Task: estimate the HSE result for a neutral Se-on-Ga antisite in a sheet of GaSe (36-atom host supercell) (remark: doubtful).
Answer: calculated largest E_g near the Fermi energy 1.049 eV

Task: estimate the HSE result for a neutral Si-on-Au antisite in BaAu₂SiSe₄ in I222 (32-atom cell, μ_i = μ_i(pure element)) (remark: doubtful: it includes the strain energy of another functional's geometry).
Answer: defect formation enthalpy ΔH_f 2.26 eV

Task: estimate the MACE-MPA-0 (machine-learned potential) result for La4Al3GaO12 in P-1 (remark: doubtful: the cell is unstable against strain in DFT).
Answer: bulk modulus K 186 GPa

Q: What does r2SCAN+rVV10 give for the (11-20) AuCoS₂ surface in P6₃/mmc (d_slab = 5.0 Å) (remark: doubtful: it includes the strain energy of another functional's geometry)?
A: The surface energy σ is 1.13 J m-2.

Q: What does HSE give for the (10-10) surface of Nb2CuZn3 in P63/mmc (13.0 Å film)?
A: The E_vac − E_F is 3.77 eV.

Task: estimate the PBEsol+D3(BJ) result for S substituting for Te in BeCu₂SnTe₄ in I-4 (1 out of 16).
Answer: calculated energy of the lowest unoccupied state relative to the highest occupied state 0.000 eV

Task: estimate the MVS result for CdCoO₂ in P4/mmm.
Answer: net spin moment 0.75 Bohr magnetons per atom

Task: estimate the SOGGA result for a neutral Cr-on-Pd antisite (site 2 of 5) in CrPd₁₄Te in P4/mmm (32-atom cell, μ_i = μ_i(pure element)) (remark: doubtful: it includes the strain energy of another functional's geometry).
Answer: defect formation enthalpy ΔH_f 0.00 eV

Q: What does GGA-PBEsol give for the neutral Cu vacancy in CuF₃ in P6₃22 (24-atom host supercell)?
A: The calculated energy of the lowest unoccupied state relative to the highest occupied state is 0.116 eV.

Task: estimate the HSE result for the (1 1 0) BaY₄In₅ surface in P4/mmm (d_slab = 8.0 Å).
Answer: calculated electronic band gap 0.00 eV

Task: estimate the r2SCAN+SOC result for the (101) surface of Ag5Cu2 in I4/mmm (11.3 Å film).
Answer: E_vac − E_F 4.25 eV

Q: What does GGA-PBEsol give for Fe₅CoNi₄ in P4/mmm?
A: The lowest zone-center optical phonon frequency (negative if imaginary) is 71.95 cm-1.

Task: estimate the r²SCAN result for ordered Hg₀.₄Zn₀.₆S in Imm2.
Answer: electron effective mass m* 0.13 mₑ

Task: estimate the GGA-PBEsol result for LaCuS₂ in R-3m.
Answer: strong optical absorption onset E_onset at 10 μm⁻¹ 2.528 eV, reflectivity at 589 nm 22.84 %, RI at 589 nm 2.831, imaginary part of the refractive index at 589 nm 0.001, RI at 193 nm 1.786 and imaginary part of the refractive index at 193 nm 1.827

Q: What does BLYP give for the neutral Mg vacancy (site 1 of 2) in Mg₇TiH₁₆ in Fm-3m (24-atom host supercell) (remark: doubtful)?
A: The spin polarisation near the Fermi level is 39.74 %.

Q: What does HSE give for the (10-10) PbAl₂ZrO₆ surface in P-3m1 (d_slab = 6.0 Å)?
A: The mean distance to the closest neighbouring atom is 1.881 Å, the extent of the slab's atomic coordinates along the surface normal is 5.131 Å and the minimum nearest-neighbour distance is 1.684 Å.

Task: estimate the PBEsol+DMFT result for the (11-20) O3-NaTiS₂ surface (d_slab = 3.5 Å).
Answer: largest long-lived d-shell local moment in the paramagnetic state 0.713 Bohr magnetons and largest instantaneous d-electron local moment 1.581 Bohr magnetons

Task: estimate the HISS result for the (11-20) surface of InAl4AsSb4 in R3m (4.3 Å film).
Answer: calculated electronic band gap 2.31 eV

Q: What does BEEF-vdW give for the neutral Ni vacancy (12-fold site) in Ni₂CuAl₅ in R3m (32-atom host supercell)?
A: The N(E) within ~0.4 eV of E_F is 0.412 states/eV per atom.

Task: estimate the r²SCAN result for the (010) surface of Ba3CuIn in C2/m (8.6 Å film).
Answer: surface energy σ 0.33 J m-2

Q: What does B1WC give for MgCdZnO3 in P2/m?
A: The calculated largest E_g near the Fermi energy is 1.882 eV and the calculated energy of the lowest unoccupied state relative to the highest occupied state is 1.882 eV.

Task: estimate the GGA-PBEsol result for CoCu₄Al₂ in I4mm.
Answer: N(E) within ~0.4 eV of E_F 0.625 states/eV per atom, spin polarisation near the Fermi level -47.01 % and highest spin moment of any atom 1.562 Bohr magnetons

Q: What does HISS+SOC give for the (1 0 0) ordered AlP₀.₈Sb₀.₂ surface in I-4 (d_slab = 4.4 Å)?
A: The electron affinity χ is 4.85 eV.

Q: What does HSE give for BaAlP2O8 in P-3m1?
A: The formation energy from the elements is -2.57 eV/atom.

Q: What does GAM give for I substituting for Se in Hf₆PtSe₂ in P31m (1 out of 12) (remark: doubtful: it includes the strain energy of another functional's geometry)?
A: The energy of substitution is 2.28 eV.

Task: estimate the HSE12 result for the (10-10) CmCl₃ surface in P6₃/m (d_slab = 6.4 Å).
Answer: ionization potential (IP) 8.84 eV

Task: estimate the r²SCAN result for the (0 1 0) ReFeP surface in Pnma (d_slab = 5.6 Å) (remark: doubtful).
Answer: E_vac − E_F 4.90 eV

Task: estimate the r²SCAN result for Ga₂Al₄As₅Sb in Cm.
Answer: a 13.49 Å, lattice constant b 4.074 Å and cell parameter along the c axis 11.51 Å

Task: estimate the GGA-PBEsol result for the (1 1 0) RhAsS surface in P2₁3 (d_slab = 4.1 Å).
Answer: ionization potential (IP) 5.16 eV

Q: What does r2SCAN+rVV10 give for MnPd12Au3 in P4/mmm (remark: doubtful)?
A: The spin polarisation near the Fermi level is -10.41 %.

Q: What does OFR2 give for Hf₃Zr₅C₄S₂O₂ in Pm?
A: The N(E) within ~0.4 eV of E_F is 0.287 states/eV per atom.

Q: What does HSE give for the neutral Ni vacancy in Zr₂RhNiCu₂In₂ in P-4m2 (32-atom cell, μ_i = μ_i(pure element)) (remark: doubtful: it includes the strain energy of another functional's geometry)?
A: The defect formation enthalpy ΔH_f is 1.35 eV.